Relaxed structures from a DFT study of a Si vacancy near the interface of SiO2 on 4H-SiC(11-20)

They can include metastable forms and reference structures, such as a clean host or a free molecule. Learned potentials proposed many of the starting structures, and made any amorphous part.

A periodic cell (C80H4O57Si105, charge -1, net moment 3 μB), relaxed in r2SCAN:
246
Lattice="10.6618 0 0 0 10.0772 0 0.455 0.5969 26.1351" pbc="T T T"
C 8.116 2.132 0.522
Si 2.817 0.174 0.629
C 2.836 2.097 0.591
C 6.431 9.538 0.621
Si 8.132 0.229 0.717
Si 4.583 5.206 0.723
C 4.563 7.096 0.661
C 10.061 7.241 0.74
Si 6.355 7.643 0.668
Si 1.032 2.652 0.774
Si 6.343 2.743 0.775
C 0.946 4.549 0.778
C 6.349 4.615 0.815
Si 9.933 5.371 0.785
C 1.098 9.532 0.758
Si 1.186 7.688 0.892
Si 9.035 2.749 2.141
Si 0.14 0.19 2.232
Si 5.462 0.17 2.173
Si 3.711 2.687 2.196
C 3.698 4.571 2.241
C 7.282 7.128 2.223
Si 9.059 7.79 2.238
C 3.688 9.636 2.2
C 9.027 9.678 2.23
C 0.134 2.074 2.265
C 5.477 2.058 2.264
C 9.041 4.64 2.265
Si 1.925 5.181 2.292
Si 7.262 5.243 2.31
Si 3.732 7.731 2.257
C 1.995 7.052 2.373
C 2.811 2.078 3.748
C 8.152 2.108 3.718
C 6.37 9.637 3.733
Si 2.816 0.185 3.762
Si 8.143 0.215 3.766
Si 1.031 2.698 3.803
Si 6.368 2.701 3.795
C 1.032 4.58 3.818
C 6.364 4.593 3.811
Si 4.591 5.218 3.789
Si 9.925 5.233 3.808
C 4.624 7.118 3.779
C 9.928 7.135 3.783
Si 1.05 7.738 3.831
Si 6.392 7.754 3.774
C 1.042 9.627 3.768
Si 0.152 0.186 5.321
Si 5.477 0.186 5.306
C 0.157 2.077 5.332
C 5.479 2.078 5.326
Si 3.703 2.7 5.313
Si 9.041 2.714 5.294
C 3.702 4.59 5.319
C 9.036 4.603 5.326
Si 1.928 5.219 5.347
Si 7.258 5.234 5.336
C 7.265 7.131 5.315
Si 3.712 7.742 5.321
Si 9.038 7.756 5.324
C 3.702 9.63 5.302
C 9.029 9.645 5.302
C 1.934 7.116 5.352
Si 8.137 0.195 6.846
C 8.144 2.088 6.817
C 4.596 7.116 6.848
Si 2.822 0.182 6.865
C 2.847 2.076 6.867
Si 1.047 2.698 6.887
Si 6.378 2.718 6.864
C 1.04 4.589 6.873
C 6.368 4.6 6.85
Si 4.592 5.22 6.864
Si 9.928 5.23 6.864
C 9.925 7.129 6.858
Si 1.043 7.745 6.883
Si 6.367 7.753 6.862
C 1.036 9.634 6.859
C 6.358 9.649 6.854
Si 5.496 0.226 8.441
C 10.784 2.075 8.405
Si 3.737 2.701 8.443
Si 9.012 2.715 8.369
C 3.698 4.581 8.391
C 9.036 4.596 8.376
Si 1.928 5.215 8.418
Si 7.26 5.21 8.387
C 1.933 7.116 8.407
C 7.251 7.111 8.389
Si 3.719 7.732 8.399
Si 9.022 7.749 8.4
C 3.713 9.637 8.399
C 9.004 9.646 8.39
Si 10.789 10.261 8.405
C 5.599 2.168 8.512
C 6.564 2.846 9.56
C 2.782 2.056 9.917
C 7.951 2.163 9.854
C 6.392 4.384 9.87
C 1.027 4.575 9.94
Si 4.612 5.137 9.936
Si 9.917 5.209 9.923
C 4.61 7.058 9.911
C 9.919 7.106 9.919
Si 1.032 7.731 9.944
Si 6.357 7.737 9.935
C 1.008 9.621 9.935
Si 2.794 10.251 9.944
Si 8.061 10.296 9.917
Si 1.017 2.688 9.96
C 6.327 9.624 9.954
Si 8.919 2.692 11.438
C 9.025 4.569 11.446
Si 7.233 5.128 11.442
C 7.256 7.053 11.432
Si 3.703 7.69 11.442
Si 9.021 7.725 11.45
C 8.972 9.628 11.439
C 10.715 2.07 11.485
Si 3.761 2.617 11.476
C 3.695 4.539 11.459
Si 1.936 5.186 11.478
C 1.917 7.086 11.464
C 3.655 9.573 11.478
Si 10.755 10.249 11.473
Si 5.409 10.338 11.507
C 2.708 2 12.928
C 4.631 7.002 12.914
C 8.024 2.028 12.972
Si 0.991 2.7 13.047
C 6.358 4.53 13.003
C 1.066 4.6 13.045
Si 4.586 5.121 13
Si 9.934 5.213 12.961
C 9.93 7.099 12.995
Si 1.053 7.725 13.009
Si 6.361 7.705 12.956
C 0.969 9.6 13.013
C 6.286 9.585 13.014
Si 2.743 10.205 13.003
Si 8.045 10.211 12.986
Si 6.208 2.619 13.06
Si 8.921 2.707 14.415
Si 3.84 7.648 14.407
Si 3.531 2.558 14.46
C 9.019 4.585 14.465
Si 7.263 5.256 14.476
C 7.242 7.117 14.509
C 2.05 7.181 14.537
Si 8.994 7.678 14.522
C 3.703 9.487 14.497
C 8.96 9.533 14.465
Si 10.665 10.195 14.51
C 10.671 2.013 14.573
C 3.704 4.467 14.598
Si 1.973 5.296 14.598
Si 5.433 10.192 14.606
C 5.315 2.008 14.656
H 8.46 9.909 15.366
H 2.788 2.084 15.646
O 4.739 7.219 15.749
O 6.415 4.937 15.839
O 0.938 5.026 15.829
O 9.687 6.9 15.848
O 3.042 9.441 15.831
O 8.399 2.323 15.949
Si 9.991 5.287 15.901
O 0.538 9.448 15.867
O 6.176 9.42 15.868
O 0.288 2.407 15.987
O 5.375 2.643 16.005
Si 4.955 4.251 16.007
Si 6.277 7.774 15.974
Si 1.757 8.382 15.957
Si 9.632 2.788 16.92
O 9.562 4.407 17.211
O 4.347 4.658 17.446
O 6.924 7.436 17.44
O 1.628 7.585 17.355
O 9.633 2.055 18.333
Si 1.717 7.793 18.945
Si 7.159 8.095 18.908
Si 4.551 4.307 18.995
O 8.602 8.851 18.969
O 5.859 9.037 19.146
O 3.292 8.058 19.213
O 3.981 2.849 19.313
O 6.119 4.33 19.373
O 0.623 8.921 19.358
O 3.751 10.453 19.624
Si 4.409 9.024 19.849
Si 9.301 2.109 19.905
O 3.764 5.355 19.92
O 1.398 6.482 19.856
Si 9.823 9.204 19.997
O 7.755 2.45 20.179
O 7.198 7.076 20.161
Si 3.307 1.753 20.254
O 1.71 1.97 20.26
O 9.67 0.656 20.463
O 10.17 3.199 20.722
Si 6.871 3.702 20.66
Si 2.468 5.712 20.807
Si 0.99 2.973 21.304
O 1.755 4.393 21.393
O 7.742 4.864 21.352
O 9.72 8.4 21.39
O 4.59 8.643 21.411
Si 7.178 6.35 21.604
O 3.716 1.786 21.817
O 5.798 3.258 21.762
O 3.014 6.612 22.048
O 5.659 6.359 22.181
Si 4.41 7.371 22.393
Si 5.001 2.214 22.677
O 1.011 2.307 22.792
O 8.113 7.006 22.75
Si 8.993 8.359 22.823
O 5.91 0.932 22.989
O 7.999 9.588 23.136
Si 7.202 0.675 23.927
O 8.087 2.04 23.929
O 4.419 7.909 23.913
O 10.142 8.293 23.968
O 4.545 2.905 24.052
O 10.052 3.787 24.053
Si 0.869 3.144 24.167
O 2.238 4.029 24.338
O 7.605 4.576 24.438
Si 8.654 3.317 24.751
Si 3.65 3.679 25.132
Si 3.976 8.367 25.386
Si 10.315 8.994 25.41
O 6.487 10.487 25.386
O 4.33 5.11 25.533
Si 7.781 5.811 25.508
O 7.461 7.435 25.468
O 0.981 9.971 25.529
O 3.885 10.006 25.486
O 9.161 10.13 25.527
O 0.774 2.466 25.64
H 6.028 2.9 25.747
O 9.391 5.67 25.679
O 2.486 7.759 25.706
H 1.929 5.543 26.043

A periodic cell (C80H4O57Si105, charge -4), relaxed in r2SCAN:
246
Lattice="10.6618 0 0 0 10.0772 0 0.455 0.5969 26.1351" pbc="T T T"
C 8.104 2.117 0.503
Si 2.806 0.155 0.632
C 2.818 2.08 0.576
C 6.42 9.52 0.611
Si 8.121 0.211 0.716
Si 4.571 5.188 0.729
C 4.554 7.079 0.654
C 10.05 7.222 0.731
Si 6.348 7.625 0.668
Si 1.016 2.636 0.779
Si 6.326 2.726 0.757
C 0.932 4.532 0.773
C 6.338 4.599 0.805
Si 9.919 5.351 0.795
C 1.087 9.514 0.753
Si 1.175 7.67 0.896
Si 0.128 0.17 2.237
Si 5.449 0.151 2.173
C 5.459 2.037 2.219
Si 3.695 2.667 2.197
Si 9.018 2.729 2.151
C 3.683 4.553 2.231
C 7.271 7.108 2.208
Si 9.047 7.771 2.245
C 3.675 9.617 2.188
C 9.016 9.658 2.215
C 0.117 2.054 2.251
C 9.026 4.621 2.261
Si 1.91 5.16 2.303
Si 7.247 5.225 2.319
Si 3.72 7.714 2.267
C 1.983 7.032 2.365
C 2.791 2.06 3.726
C 8.128 2.087 3.696
C 6.356 9.615 3.713
Si 2.804 0.17 3.769
Si 8.124 0.195 3.77
Si 1.01 2.677 3.81
Si 6.346 2.681 3.774
C 1.015 4.561 3.812
C 6.349 4.573 3.797
Si 4.579 5.197 3.802
Si 9.906 5.209 3.825
C 4.612 7.099 3.77
C 9.916 7.112 3.773
Si 1.036 7.719 3.84
Si 6.38 7.734 3.78
C 1.029 9.608 3.757
Si 0.127 0.169 5.328
Si 5.468 0.186 5.317
C 0.113 2.057 5.305
C 5.474 2.069 5.261
Si 3.698 2.677 5.316
Si 9.002 2.686 5.314
C 3.686 4.573 5.311
C 9.013 4.575 5.324
C 1.923 7.099 5.343
C 7.252 7.094 5.294
Si 3.702 7.729 5.335
Si 9.017 7.732 5.332
C 3.69 9.616 5.29
C 9.012 9.621 5.285
Si 1.915 5.2 5.359
Si 7.232 5.197 5.362
C 2.765 2.071 6.807
C 8.123 2.058 6.824
C 4.582 7.097 6.843
C 9.912 7.098 6.841
C 1.018 9.614 6.846
C 6.356 9.598 6.819
Si 2.801 0.186 6.864
Si 8.116 0.171 6.862
Si 1.019 2.685 6.863
Si 6.326 2.664 6.91
C 1.016 4.577 6.863
C 6.349 4.569 6.861
Si 4.585 5.194 6.885
Si 9.899 5.2 6.886
Si 1.02 7.728 6.885
Si 6.365 7.731 6.861
C 5.355 1.978 8.211
Si 5.455 0.213 8.394
C 0.149 2.075 8.374
Si 3.729 2.66 8.389
Si 8.989 2.665 8.438
C 3.682 4.566 8.389
C 9.017 4.571 8.39
Si 1.921 5.193 8.418
C 1.903 7.094 8.398
C 7.256 7.106 8.357
Si 3.682 7.729 8.399
Si 9.005 7.734 8.389
C 3.668 9.597 8.38
C 9.011 9.604 8.368
Si 10.769 10.267 8.404
Si 7.216 5.179 8.453
C 8.3 1.988 9.918
C 2.787 2.052 9.914
C 1.021 4.57 9.947
C 6.354 4.713 9.937
Si 4.633 5.171 9.934
Si 9.898 5.195 9.929
C 4.558 7.098 9.901
C 9.909 7.099 9.921
Si 1.012 7.731 9.937
Si 6.356 7.712 9.919
C 0.999 9.623 9.935
C 6.338 9.603 9.924
Si 2.791 10.243 9.926
Si 8.108 10.298 9.923
Si 1.014 2.675 9.96
Si 8.965 2.665 11.415
Si 7.225 5.175 11.419
Si 3.691 7.716 11.415
C 10.777 2.092 11.549
Si 3.709 2.655 11.456
C 3.687 4.554 11.469
C 9.026 4.571 11.461
Si 1.933 5.196 11.479
C 1.912 7.094 11.464
C 7.287 7.104 11.465
Si 9.029 7.74 11.464
C 3.663 9.585 11.46
C 9.003 9.607 11.466
Si 5.441 10.292 11.473
Si 10.757 10.277 11.476
C 5.324 1.97 11.737
C 2.696 2.046 12.949
C 4.646 7.031 12.898
Si 6.391 7.735 12.943
C 8.074 2.035 13.01
Si 6.304 2.671 13.036
C 6.373 4.567 13.028
Si 4.601 5.149 12.987
Si 9.934 5.219 12.956
C 9.947 7.103 13.016
Si 1.059 7.745 13.001
C 0.994 9.619 13.021
C 6.316 9.598 13.006
Si 8.073 10.221 12.977
Si 2.768 10.251 12.979
Si 1.004 2.723 13.079
C 1.069 4.623 13.065
Si 3.571 2.585 14.438
Si 8.947 2.718 14.434
Si 3.858 7.682 14.378
C 9.026 4.603 14.49
Si 7.266 5.285 14.483
C 7.257 7.145 14.518
C 2.071 7.207 14.535
Si 9.011 7.699 14.52
C 3.728 9.522 14.476
C 8.984 9.55 14.479
Si 10.687 10.216 14.508
C 10.689 2.033 14.608
C 5.363 2.062 14.641
C 3.717 4.501 14.604
Si 1.986 5.32 14.591
Si 5.454 10.245 14.555
H 8.486 9.931 15.378
H 2.856 2.112 15.645
O 4.746 7.265 15.746
O 0.956 5.065 15.843
O 3.059 9.484 15.819
O 6.427 4.98 15.87
Si 10.006 5.316 15.898
O 9.691 6.926 15.875
Si 6.282 7.828 15.94
Si 1.785 8.419 15.925
O 0.556 9.474 15.886
O 6.182 9.471 15.853
O 0.321 2.42 16.034
O 8.421 2.355 15.991
O 5.398 2.675 16.023
Si 4.971 4.275 15.987
Si 9.661 2.826 16.93
O 9.602 4.442 17.239
O 1.667 7.626 17.345
O 4.352 4.683 17.445
O 6.908 7.497 17.44
O 9.646 2.094 18.358
Si 1.738 7.797 18.923
Si 7.157 8.138 18.894
Si 4.564 4.294 18.967
O 8.607 8.886 18.984
O 3.318 8.023 19.241
O 5.867 9.092 19.182
O 4.032 2.814 19.281
O 6.127 4.33 19.374
O 0.645 8.922 19.373
O 3.679 10.43 19.62
O 1.407 6.477 19.827
Si 9.309 2.124 19.915
O 3.76 5.297 19.936
Si 4.405 9.034 19.855
Si 9.841 9.219 19.996
O 7.193 7.101 20.142
Si 3.31 1.761 20.229
O 1.722 2.034 20.243
O 7.759 2.448 20.212
O 9.7 0.672 20.472
Si 6.871 3.708 20.664
O 10.163 3.214 20.752
Si 2.468 5.717 20.793
Si 0.99 2.999 21.314
O 7.74 4.884 21.335
O 1.728 4.43 21.418
O 9.734 8.411 21.387
O 4.588 8.673 21.424
Si 7.173 6.371 21.579
O 3.733 1.786 21.787
O 5.799 3.279 21.773
O 3.014 6.634 22.021
O 5.653 6.378 22.155
Si 4.406 7.388 22.391
Si 5.002 2.219 22.673
O 8.109 7.021 22.723
O 1.027 2.307 22.786
Si 8.993 8.368 22.817
O 5.917 0.942 22.974
O 7.996 9.598 23.107
Si 7.207 0.678 23.925
O 8.089 2.043 23.907
O 4.409 7.903 23.912
O 4.514 2.896 24.035
O 10.047 3.776 24.031
O 10.135 8.291 23.962
Si 0.866 3.143 24.168
O 2.231 4.031 24.326
O 7.609 4.576 24.419
Si 8.652 3.312 24.757
Si 3.635 3.667 25.141
Si 3.966 8.353 25.398
Si 10.301 8.981 25.418
O 6.482 10.476 25.366
O 4.324 5.097 25.521
Si 7.77 5.797 25.514
O 7.45 7.42 25.451
O 0.962 9.962 25.519
O 3.872 9.993 25.474
O 9.141 10.116 25.507
O 0.764 2.457 25.626
H 6.038 2.914 25.698
O 9.384 5.653 25.674
O 2.471 7.75 25.693
H 1.916 5.53 26.043

A periodic cell (C80H4O57Si105, charge -3, net moment 1 μB), relaxed in r2SCAN:
246
Lattice="10.6618 0 0 0 10.0772 0 0.455 0.5969 26.1351" pbc="T T T"
C 8.104 2.115 0.505
Si 2.806 0.154 0.628
C 2.819 2.078 0.577
C 6.42 9.518 0.609
Si 8.121 0.209 0.713
Si 4.571 5.186 0.724
C 4.554 7.077 0.654
C 10.05 7.221 0.731
Si 6.347 7.623 0.664
Si 1.017 2.633 0.775
Si 6.327 2.724 0.754
C 0.933 4.53 0.772
C 6.338 4.597 0.804
Si 9.92 5.35 0.79
C 1.087 9.512 0.752
Si 1.176 7.668 0.892
Si 9.019 2.728 2.144
Si 5.449 0.149 2.167
Si 0.128 0.169 2.232
C 5.46 2.035 2.222
Si 3.696 2.666 2.192
C 3.684 4.551 2.232
C 7.272 7.107 2.208
Si 9.047 7.769 2.24
C 3.675 9.615 2.189
C 9.016 9.656 2.216
C 0.118 2.053 2.253
C 9.027 4.62 2.259
Si 1.911 5.159 2.297
Si 7.248 5.223 2.313
Si 3.721 7.711 2.261
C 1.983 7.03 2.365
C 2.792 2.058 3.728
C 8.129 2.086 3.698
C 6.356 9.613 3.713
Si 2.804 0.167 3.763
Si 8.125 0.193 3.764
Si 1.012 2.676 3.804
Si 6.345 2.68 3.769
C 1.016 4.559 3.812
C 6.35 4.571 3.797
Si 4.579 5.195 3.796
Si 9.908 5.209 3.816
C 4.612 7.097 3.77
C 9.917 7.112 3.773
Si 1.037 7.717 3.834
Si 6.38 7.731 3.774
C 1.029 9.606 3.758
Si 0.13 0.166 5.321
Si 5.468 0.181 5.306
C 0.116 2.056 5.309
C 5.472 2.066 5.263
Si 3.693 2.675 5.311
Si 9.005 2.687 5.299
C 3.688 4.57 5.312
C 9.016 4.575 5.322
C 1.923 7.096 5.343
C 7.254 7.094 5.294
Si 3.704 7.725 5.329
Si 9.018 7.73 5.324
C 3.69 9.613 5.29
C 9.013 9.621 5.287
Si 1.917 5.198 5.353
Si 7.234 5.197 5.354
C 2.768 2.066 6.818
C 8.122 2.059 6.818
C 4.585 7.094 6.842
C 9.914 7.101 6.842
C 1.018 9.612 6.846
C 6.357 9.597 6.817
Si 2.803 0.179 6.859
Si 8.116 0.168 6.852
Si 1.016 2.683 6.863
Si 6.322 2.665 6.894
C 1.019 4.573 6.865
C 6.353 4.568 6.859
Si 4.587 5.193 6.878
Si 9.905 5.205 6.874
Si 1.025 7.724 6.88
Si 6.366 7.728 6.853
C 5.379 1.98 8.226
Si 5.454 0.207 8.381
C 10.793 2.066 8.392
Si 3.736 2.658 8.39
Si 8.995 2.694 8.382
C 3.691 4.561 8.391
C 9.019 4.578 8.386
Si 1.927 5.191 8.416
Si 7.218 5.184 8.444
C 1.908 7.09 8.398
C 7.257 7.108 8.357
Si 3.689 7.721 8.395
Si 9.009 7.727 8.387
C 3.672 9.593 8.379
C 9.012 9.608 8.373
Si 10.779 10.252 8.4
C 2.79 2.048 9.913
C 8.299 1.993 9.918
C 1.025 4.568 9.946
C 6.375 4.697 9.937
Si 4.641 5.161 9.934
Si 9.906 5.196 9.928
C 4.567 7.09 9.901
C 9.912 7.097 9.921
Si 1.02 7.724 9.936
Si 6.358 7.703 9.919
C 1.005 9.618 9.934
C 6.328 9.603 9.923
Si 2.797 10.238 9.925
Si 8.09 10.241 9.921
Si 1.022 2.678 9.958
Si 7.226 5.182 11.428
Si 3.697 7.709 11.419
C 10.764 2.083 11.528
Si 3.713 2.653 11.453
Si 8.968 2.695 11.468
C 3.693 4.551 11.468
C 9.029 4.578 11.465
Si 1.939 5.194 11.48
C 1.917 7.091 11.465
C 7.288 7.106 11.466
Si 9.034 7.734 11.465
C 3.666 9.582 11.46
C 9.004 9.612 11.459
Si 5.438 10.29 11.482
Si 10.767 10.263 11.476
C 5.341 1.974 11.719
C 2.695 2.042 12.938
C 4.647 7.029 12.901
C 8.072 2.038 13.014
Si 6.297 2.673 13.043
C 6.375 4.567 13.029
Si 4.602 5.148 12.993
Si 9.939 5.225 12.966
C 9.948 7.107 13.015
Si 1.064 7.742 13.005
Si 6.391 7.734 12.951
C 0.994 9.617 13.019
C 6.315 9.599 13.007
Si 2.769 10.245 12.98
Si 8.071 10.219 12.982
Si 1.001 2.722 13.076
C 1.07 4.62 13.062
Si 3.565 2.584 14.438
Si 8.949 2.722 14.446
Si 3.858 7.68 14.384
C 9.028 4.604 14.492
Si 7.267 5.286 14.49
C 7.257 7.145 14.521
C 2.071 7.205 14.536
Si 9.011 7.698 14.527
C 3.725 9.52 14.477
C 8.984 9.55 14.476
Si 10.688 10.214 14.511
C 10.689 2.032 14.605
C 5.359 2.059 14.639
C 3.716 4.498 14.603
Si 1.988 5.319 14.596
Si 5.452 10.24 14.564
H 8.485 9.931 15.374
H 2.848 2.103 15.639
O 4.747 7.262 15.745
O 0.957 5.06 15.841
O 3.058 9.482 15.816
O 6.426 4.975 15.87
Si 10.008 5.314 15.907
O 9.695 6.925 15.872
Si 1.785 8.414 15.935
O 0.556 9.469 15.882
O 6.183 9.469 15.853
O 0.321 2.421 16.025
O 8.423 2.352 15.992
O 5.397 2.672 16.011
Si 4.968 4.273 15.996
Si 6.282 7.825 15.952
Si 9.665 2.82 16.939
O 9.602 4.437 17.239
O 1.664 7.619 17.348
O 4.347 4.672 17.447
O 6.911 7.493 17.441
O 9.655 2.084 18.358
Si 1.736 7.792 18.931
Si 7.156 8.134 18.902
Si 4.559 4.287 18.976
O 8.606 8.881 18.982
O 3.317 8.017 19.237
O 5.863 9.086 19.176
O 4.035 2.804 19.28
O 6.123 4.331 19.373
O 0.641 8.919 19.369
O 3.673 10.422 19.622
O 1.403 6.473 19.831
Si 9.308 2.117 19.919
O 3.75 5.289 19.937
Si 4.403 9.028 19.856
Si 9.839 9.213 19.998
O 7.191 7.097 20.146
Si 3.307 1.755 20.231
O 1.72 2.034 20.241
O 7.757 2.446 20.198
O 9.696 0.666 20.474
Si 6.871 3.704 20.661
O 10.16 3.208 20.753
Si 2.462 5.712 20.8
Si 0.988 2.994 21.316
O 7.741 4.877 21.334
O 1.721 4.426 21.426
O 9.731 8.402 21.387
O 4.59 8.665 21.423
Si 7.172 6.363 21.583
O 3.729 1.782 21.789
O 5.8 3.269 21.768
O 3.012 6.629 22.024
O 5.652 6.368 22.158
Si 4.407 7.381 22.39
Si 5.001 2.213 22.67
O 8.107 7.013 22.729
O 1.025 2.298 22.787
Si 8.992 8.36 22.817
O 5.913 0.934 22.974
O 7.996 9.591 23.111
Si 7.203 0.672 23.922
O 8.087 2.036 23.909
O 4.412 7.898 23.912
O 4.519 2.893 24.035
O 10.047 3.772 24.034
O 10.135 8.285 23.962
Si 0.865 3.136 24.166
O 2.23 4.025 24.33
O 7.606 4.57 24.42
Si 8.651 3.307 24.751
Si 3.636 3.664 25.136
Si 3.967 8.35 25.393
Si 10.303 8.978 25.413
O 6.481 10.473 25.367
O 4.322 5.093 25.522
Si 7.771 5.794 25.509
O 7.45 7.418 25.452
O 0.965 9.958 25.52
O 3.873 9.99 25.475
O 9.144 10.113 25.51
O 0.762 2.452 25.628
H 6.034 2.907 25.701
O 9.383 5.65 25.673
O 2.473 7.746 25.695
H 1.917 5.527 26.041

A periodic cell (C80H4O57Si105, charge -2), relaxed in r2SCAN:
246
Lattice="10.6618 0 0 0 10.0772 0 0.455 0.5969 26.1351" pbc="T T T"
C 8.112 2.111 0.51
Si 2.812 0.149 0.626
C 2.828 2.073 0.581
C 6.426 9.515 0.61
Si 8.127 0.206 0.711
Si 4.579 5.182 0.725
C 4.559 7.072 0.657
C 10.056 7.216 0.733
Si 6.352 7.619 0.664
Si 1.025 2.629 0.771
Si 6.336 2.72 0.761
C 0.94 4.525 0.774
C 6.345 4.592 0.81
Si 9.927 5.346 0.788
C 1.093 9.508 0.752
Si 1.182 7.664 0.891
Si 9.028 2.724 2.14
Si 5.456 0.144 2.165
Si 0.134 0.165 2.228
C 5.468 2.031 2.237
Si 3.704 2.662 2.192
C 3.692 4.546 2.237
C 7.277 7.102 2.214
Si 9.053 7.766 2.237
C 3.682 9.611 2.191
C 9.022 9.653 2.218
C 0.127 2.049 2.254
C 9.035 4.615 2.263
Si 1.918 5.156 2.295
Si 7.255 5.218 2.314
Si 3.727 7.707 2.259
C 1.989 7.027 2.367
C 2.803 2.053 3.734
C 8.14 2.082 3.702
C 6.363 9.608 3.716
Si 2.81 0.162 3.758
Si 8.133 0.189 3.759
Si 1.021 2.673 3.799
Si 6.358 2.675 3.777
C 1.025 4.556 3.815
C 6.357 4.566 3.807
Si 4.586 5.191 3.795
Si 9.916 5.206 3.813
C 4.618 7.092 3.774
C 9.922 7.108 3.777
Si 1.043 7.713 3.831
Si 6.386 7.725 3.773
C 1.035 9.602 3.758
Si 0.137 0.163 5.315
Si 5.473 0.167 5.298
C 0.132 2.053 5.311
C 5.481 2.055 5.285
Si 3.703 2.671 5.307
Si 9.02 2.684 5.294
C 3.697 4.565 5.319
C 9.026 4.572 5.326
Si 1.923 5.196 5.35
C 1.928 7.093 5.346
C 7.259 7.089 5.303
Si 3.707 7.718 5.324
Si 9.026 7.727 5.322
C 3.695 9.606 5.291
C 9.018 9.617 5.287
Si 7.245 5.193 5.354
Si 8.125 0.165 6.844
C 2.793 2.058 6.825
C 8.137 2.056 6.817
C 4.587 7.089 6.847
C 9.918 7.1 6.847
C 1.022 9.61 6.846
C 6.361 9.591 6.82
Si 2.804 0.168 6.852
Si 1.031 2.682 6.859
Si 6.353 2.665 6.889
C 1.029 4.571 6.867
C 6.36 4.562 6.874
Si 4.59 5.189 6.879
Si 9.914 5.205 6.871
Si 1.029 7.723 6.877
Si 6.367 7.718 6.853
C 5.383 1.97 8.239
C 0.147 2.069 8.379
Si 3.718 2.666 8.403
Si 9.012 2.687 8.384
C 3.695 4.562 8.402
C 9.029 4.579 8.387
Si 1.924 5.194 8.417
Si 7.24 5.179 8.438
C 1.911 7.092 8.402
C 7.254 7.102 8.376
Si 3.689 7.717 8.393
Si 9.015 7.729 8.389
C 3.671 9.591 8.382
C 9.01 9.609 8.368
Si 5.455 10.255 8.377
Si 10.779 10.256 8.392
C 8.278 2.023 9.889
C 2.775 2.054 9.914
C 1.021 4.576 9.949
Si 4.611 5.172 9.95
Si 9.906 5.207 9.929
C 4.572 7.094 9.909
C 9.911 7.107 9.925
Si 1.018 7.733 9.937
Si 6.359 7.717 9.927
C 0.998 9.625 9.932
C 6.333 9.616 9.923
Si 2.785 10.242 9.922
Si 8.099 10.281 9.901
Si 1.006 2.685 9.952
C 6.374 4.725 9.968
Si 8.953 2.705 11.435
Si 3.69 7.718 11.427
C 10.754 2.096 11.524
Si 3.665 2.678 11.452
C 3.677 4.567 11.478
C 9.027 4.592 11.467
Si 1.921 5.211 11.485
Si 7.241 5.206 11.466
C 1.911 7.106 11.468
C 7.28 7.127 11.47
Si 9.034 7.752 11.464
C 3.659 9.597 11.457
C 8.991 9.632 11.451
Si 5.423 10.294 11.457
Si 10.757 10.277 11.472
C 5.314 2.014 11.677
C 2.684 2.05 12.938
C 4.637 7.045 12.908
C 8.057 2.059 12.994
Si 6.294 2.7 13.031
C 6.364 4.587 13.041
Si 4.587 5.165 13.006
Si 9.932 5.241 12.972
C 9.94 7.123 13.015
Si 1.055 7.756 13.01
Si 6.375 7.755 12.958
C 0.981 9.63 13.015
C 6.293 9.631 12.998
Si 8.062 10.24 12.975
Si 2.752 10.252 12.983
Si 0.984 2.737 13.074
C 1.061 4.635 13.066
Si 3.545 2.602 14.444
Si 8.937 2.74 14.436
Si 3.845 7.694 14.395
C 9.016 4.622 14.491
Si 7.26 5.309 14.505
C 2.06 7.22 14.539
C 7.245 7.169 14.52
Si 9.002 7.716 14.529
C 3.71 9.536 14.479
C 8.969 9.569 14.468
Si 10.675 10.229 14.509
C 10.678 2.047 14.598
C 5.338 2.067 14.616
C 3.706 4.512 14.607
Si 1.975 5.336 14.604
Si 5.437 10.248 14.571
H 8.47 9.95 15.367
H 2.841 2.114 15.648
O 4.737 7.28 15.749
O 0.944 5.074 15.845
O 3.042 9.5 15.812
O 6.175 9.485 15.85
O 6.415 5.01 15.881
Si 9.995 5.327 15.914
O 9.683 6.939 15.869
Si 1.77 8.428 15.946
O 0.54 9.481 15.876
O 0.303 2.439 16.013
O 8.409 2.362 15.975
O 5.425 2.696 15.957
Si 4.964 4.292 16
Si 6.274 7.841 15.965
Si 9.646 2.827 16.937
O 9.581 4.445 17.234
O 4.339 4.65 17.45
O 6.909 7.509 17.442
O 1.659 7.631 17.35
O 9.641 2.086 18.348
Si 1.736 7.795 18.94
Si 7.153 8.144 18.913
Si 4.554 4.273 18.986
O 8.606 8.884 18.982
O 3.321 8.006 19.235
O 5.857 9.094 19.175
O 4.059 2.778 19.277
O 6.118 4.342 19.376
O 0.643 8.924 19.37
O 3.647 10.409 19.633
O 1.396 6.475 19.832
Si 9.301 2.118 19.915
O 3.725 5.264 19.936
Si 4.398 9.025 19.862
Si 9.84 9.215 20
O 7.186 7.102 20.148
Si 3.306 1.751 20.236
O 1.725 2.058 20.235
O 7.75 2.448 20.187
O 9.695 0.669 20.468
O 10.154 3.209 20.746
Si 6.87 3.707 20.66
Si 2.449 5.71 20.807
Si 0.98 3 21.316
O 7.744 4.877 21.331
O 1.698 4.439 21.446
O 9.731 8.403 21.387
O 4.594 8.66 21.426
Si 7.173 6.361 21.584
O 3.729 1.782 21.793
O 5.802 3.269 21.769
O 3.012 6.629 22.023
O 5.653 6.361 22.157
Si 4.409 7.374 22.39
Si 5.005 2.21 22.67
O 8.108 7.01 22.731
O 1.021 2.295 22.784
Si 8.995 8.356 22.817
O 5.917 0.93 22.974
O 8.001 9.586 23.117
Si 7.205 0.668 23.921
O 8.091 2.031 23.915
O 4.419 7.889 23.914
O 4.531 2.887 24.041
O 10.053 3.77 24.04
O 10.139 8.277 23.962
Si 0.87 3.129 24.165
O 2.236 4.016 24.333
O 7.608 4.563 24.426
Si 8.656 3.302 24.75
Si 3.644 3.659 25.134
Si 3.972 8.344 25.391
Si 10.31 8.973 25.41
O 6.486 10.469 25.371
O 4.328 5.088 25.528
Si 7.776 5.789 25.509
O 7.457 7.413 25.458
O 0.974 9.95 25.521
O 3.881 9.984 25.478
O 9.154 10.109 25.514
O 0.77 2.446 25.629
H 6.034 2.893 25.717
O 9.388 5.645 25.677
O 2.48 7.739 25.699
H 1.923 5.522 26.042
